Simulation summary

crystal  space group  theory  result
monoclinic MgGa6Al3 intermetallic  P2_1/m  DFT (r2SCAN)  bulk resistivity times mean free path along the axis where the product is largest 10.0 ×10⁻¹⁶ Ω m²
orthorhombic Ti2Zn2Ga intermetallic  Cmmm  DFT (r2SCAN)  bulk resistivity times mean free path along the axis where the product is largest 15.0 ×10⁻¹⁶ Ω m²
BaAc2Tl3  P4/mmm  DFT (r2SCAN)  bulk resistivity times mean free path along the axis where the product is largest 33.3 ×10⁻¹⁶ Ω m²
tetragonal Ca2LaSn intermetallic  P4/mmm  DFT (r2SCAN)  bulk resistivity times mean free path along the axis where the product is largest 39.3 ×10⁻¹⁶ Ω m²
monoclinic calcium yttrium antimonide CaY5Sb6  C2/m  r2SCAN+rVV10  bulk resistivity times mean free path along the axis where the product is largest 43.3 ×10⁻¹⁶ Ω m²
tetragonal RhAuBi4 intermetallic  P4/mmm  r2SCAN+rVV10  bulk resistivity times mean free path along the axis where the product is largest 17.0 ×10⁻¹⁶ Ω m²
tetragonal ScIn2Sn intermetallic  P4/mmm  DFT (r2SCAN)  bulk resistivity times mean free path along the axis where the product is largest 12.7 ×10⁻¹⁶ Ω m²
MoP  I41md  DFT (r2SCAN)  bulk resistivity times mean free path along the axis where the product is largest 12.2 ×10⁻¹⁶ Ω m²
trigonal Sr3Au4In2Ga2 intermetallic  P-3m1  DFT (r2SCAN)  bulk resistivity times mean free path along the axis where the product is largest 22.3 ×10⁻¹⁶ Ω m²
monoclinic SnLa4SbTe2  P2/m  r2SCAN+rVV10  bulk resistivity times mean free path along the axis where the product is largest 34.8 ×10⁻¹⁶ Ω m²
orthorhombic Ru2Zn3Sn2 intermetallic  Pnma  DFT (r2SCAN)  bulk resistivity times mean free path along the axis where the product is largest 117 ×10⁻¹⁶ Ω m²
monoclinic Au8Ga2Sn intermetallic  C2/m  DFT (r2SCAN)  bulk resistivity times mean free path along the axis where the product is largest 15.1 ×10⁻¹⁶ Ω m²
orthorhombic CaAl intermetallic  Pbcm  DFT (r2SCAN)  bulk resistivity times mean free path along the axis where the product is largest 36.2 ×10⁻¹⁶ Ω m²
tetragonal copper gold aluminum sulfide Cu2AuAlS4  I-42m  DFT (r2SCAN)  bulk resistivity times mean free path along the axis where the product is largest 21.5 ×10⁻¹⁶ Ω m²; degree of spin polarization of the current 0.0 %
tetragonal titanium germanide Ti2Ge  I4/mcm  DFT (r2SCAN)  bulk resistivity times mean free path along the axis where the product is largest 26.4 ×10⁻¹⁶ Ω m²
BaMo3Se3  P63/m  DFT (r2SCAN)  bulk resistivity times mean free path along the axis where the product is largest 172 ×10⁻¹⁶ Ω m²